Computed values

[DD-PBE0 on HSE06 geometries] w-AlN, Sc_Al-Ge_Al complex, charge 0, spin 1/2, about C1 symmetry, nucleus: Al with 4 N at 1.88 to 1.90 Å, 5.23 Å from the atom with the most spin (remark: this charge is never the stable one; rough, as it's sensitive to the k-mesh; the isotropic part lacks core polarization): ²⁷Al Fermi contact coupling A_iso = 17.4 MHz, axial part b of the aluminum-27 hyperfine interaction (A∥ = A_iso + 2b) = 0.66 MHz